Simulation summary

r2SCAN gives hexagonal MnNiGe in P$\bar{6}$2m an average Bader volume of Mn of 11.4 Å3, an average Bader volume of Ni of 12.5 Å3 and an average Bader volume of Ge of 15.8 Å3. r2SCAN gives monoclinic BaPt$_2$As$_2$ in P2$_1$/m an average Bader volume of Ba of 23.6 Å3, an average Bader volume of Pt of 22.3 Å3 and an average Bader volume of As of 18.9 Å3. r2SCAN predicts that tetragonal MgMnRh$_4$Al$_2$ in P4/mmm has an average Bader volume of Mg of 4.7 Å3, an average Bader volume of Mn of 9.9 Å3, an average Bader volume of Rh of 20.7 Å3 and an average Bader volume of Al of 5.9 Å3. r2SCAN predicts that tetragonal ZrTi$_4$Fe$_5$ in P4/mmm has an average Bader volume of Zr of 14.3 Å3, an average Bader volume of Ti of 10.4 Å3 and an average Bader volume of Fe of 17.2 Å3. r2SCAN gives BaSnGe in P3m1 an average Bader volume of Ba of 29.5 Å3, an average Bader volume of Sn of 35.4 Å3 and an average Bader volume of Ge of 31.1 Å3. r2SCAN predicts that tetragonal LaZnGa$_3$ in I4mm has an average Bader volume of La of 23.1 Å3, an average Bader volume of Zn of 17.3 Å3 and an average Bader volume of Ga of 19.6 Å3. r2SCAN gives tetragonal NiCu$_5$Zn$_4$ in P4/mmm an average Bader volume of Ni of 11.6 Å3, an average Bader volume of Cu of 12.3 Å3 and an average Bader volume of Zn of 12.0 Å3. r2SCAN gives monoclinic Sr$_2$PH in P2$_1$/c an average Bader volume of Sr of 20.6 Å3, an average Bader volume of P of 43.1 Å3 and an average Bader volume of H of 15.1 Å3.